Computed values

Within rev-vdW-DF2, atomic B on the Si/Ti-terminated Ti5Si3(0001) surface (2.1 B atoms/nm², most stable site) is found to have a perpendicular height of boron measured from the outermost atoms of the clean surface of 0.85 angstrom, a minimum B–Si interatomic distance of 2.07 angstrom, a minimum B–Ti interatomic distance of 2.08 angstrom and an AIM atomic charge q_B of -1.24 e.